| Formula | Symmetry | Case | Method | Work function [eV] |
|---|---|---|---|---|
| Sc4HfN5 | No. 71 | (103)-oriented surface | DFT-LDA | 2.9 |
| Fe2Ni8Ge | No. 12 | (31-1)-oriented surface | r2SCAN meta-GGA | 4.4 |